formula & space group & case & theory & remark & result \\
\hline
Ru-Pt compound RuPt2 & I4/mmm & (001) facet, 11.7-Å-thick slab & optB88-vdW & - & calculated band gap 0.00 eV \\
W3MoS5Te3 & Pm & Cl on the S site (Cl_S) (site 4 of 5), on 1 of 10 sublattice sites & HSE06+D3(BJ) & doubtful & calculated largest energy gap near the Fermi level 0.563 eV; total magnetic moment per cell 1 μ_B; maximum local spin moment 0.356 μ_B \\
Fe-Co-Pd compound FeCo5Pd & R3m & (11-20) facet, 3.8-Å-thick slab & PBEsol & - & E_vac − EF 4.50 eV \\
AgC4N3 & Ima2 & - & DD-r²SCANH & - & calculated largest energy gap near the Fermi level 6.033 eV; calculated E_gap (HOMO-LUMO) 6.033 eV \\
lead oxide (Pb2O3) & R-3 & (11-20) facet, 11.5-Å-thick slab & HSE06 & - & calculated minimum direct energy gap 2.075 eV \\
güggenite (MgCu2O3) & - & - & LDA & - & density of electronic states g(E) within roughly 0.4 eV on either side of the Fermi level 0.362 states/eV per atom \\
Ta3NbV2C3 & Cm & neutral C vacancy (next to 2 Nb, 3 Ta and 1 V), 27-atom cell, from the pure elements & PET-OMat-S (machine-learned potential) & - & energy of formation 2.36 eV \\
Si6C5Ge & C222 & neutral Ge on the Si site (Ge_Si) (3-fold site), 72 atoms per supercell & B3LYP & - & calculated largest energy gap near the Fermi level 1.654 eV; calculated E_gap (HOMO-LUMO) 1.654 eV \\
Mg3Zn5S5Se3 & Pm & Li substituting for Zn (site 4 of 5), 1 in 10 & r²SCAN+D3(BJ) & doubtful & total magnetic moment per cell 0.413 μ_B; maximum local spin moment 0.084 μ_B \\
ordered Ga0.75Al0.25As & R3m & Pb on the Al site (Pb_Al) (site 2 of 2), on 1 of 6 sublattice sites & LDA & doubtful & total magnetic moment per cell 0.350 μ_B; maximum local spin moment 0.071 μ_B \\
rubidium mercury thallium chloride (RbHgTlCl6) & P312 & - & HSE06 & - & calculated minimum direct energy gap 3.354 eV \\
niobium manganese silicide (Nb2MnSi2) & P4/mbm & (100) facet, 6.3-Å-thick slab & r2SCAN & not the ground state & density of electronic states g(E) within roughly 0.2 eV on either side of the Fermi level 0.690 states/eV per atom; electron spin polarization in an energy window around EF -23.98 %; maximum local spin moment 3.671 μ_B \\
yttrium gallium nitride (Y7Ga3N2) & P2/m & Al on the Ga site (Al_Ga) (16-fold site), on 1 of 6 sublattice sites & r2SCAN & - & unit-cell edge length a 4.763 angstrom; lattice parameter b 4.629 angstrom; lattice parameter c 12.16 angstrom; ⟨d⟩ from the doped site to its 16 NNs 3.532 angstrom; lattice volume change on a per-atom basis 0.174 % \\
W-Fe-Ni compound WFe2Ni & I-4m2 & (100) facet, 3.6-Å-thick slab & HSEsol & - & density of electronic states g(E) within roughly 0.2 eV on either side of the Fermi level 0.377 states/eV per atom; electron spin polarization in an energy window around EF -22.40 %; maximum local spin moment 3.354 μ_B \\
keatite (SiO2) & P43212 & Ga on the Si site (Ga_Si) (site 1 of 2), on 1 of 12 sublattice sites & MVS & - & total magnetic moment per cell 1.006 μ_B; maximum local spin moment 0.144 μ_B \\
SrCaPd6Ga & Cm & - & PET-OMAD-S (machine-learned potential) & - & Voigt–Reuss–Hill shear modulus 34.19 GPa; isotropic Young's modulus in the Voigt–Reuss–Hill (VRH) scheme 92.57 GPa; maximum zone-centre vibrational frequency of the computational cell 267.0 cm^-1; excess enthalpy over a mechanical mixture of C2/m Ca2Pd6Ga and C2/m Sr2Pd6Ga 2.903 meV per atom; ν_VRH 0.354; longitudinal sound velocity vl (polycrystalline) 4.212 km s⁻¹ \\
potassium indium bromide (KInBr3) & R3 & - & r²SCAN+D3(BJ) & - & volume 35.5 A^3/atom \\
Rh-In compound RhIn2 & Fm-3m & - & r2SCAN & - & density of electronic states g(E) within roughly 0.2 eV on either side of the Fermi level 0.492 states/eV per atom; mean carrier speed at the Fermi energy 8.926 10⁵ m/s \\
V-Ir compound V5Ir & Cmmm & (010) facet, 18.7-Å-thick slab & r²SCAN+SOC & - & E_vac − EF 4.77 eV \\
tungsten aluminum oxide (WAlO4) & C2/m & (110) facet, 4.8-Å-thick slab & r2SCAN & - & surface energy 1.48 J/m2 \\
Hf2Pt2S3Se5 & Cm & - & sX-LDA & doubtful & effective mass of electrons 0.41 m_e \\
ordered Ge0.8Si0.2 & Cm & neutral Si vacancy defect (Vac_Si) (site 2 of 2), germanium-rich, 50 atoms/cell & HSE06 & doubtful: it includes the strain energy of another functional's geometry & energy of formation 3.47 eV \\
cesium palladium hydride (Cs2PdH2) & Pnnm & (001) facet, 13.6-Å-thick slab & HSE06 & - & IP 3.26 eV \\
Cs2GeAs2 & Ibam & S on the As site (S_As), on 1 of 12 sublattice sites & r2SCAN & - & calculated largest energy gap near the Fermi level 0.506 eV; calculated E_gap (HOMO-LUMO) 0.506 eV \\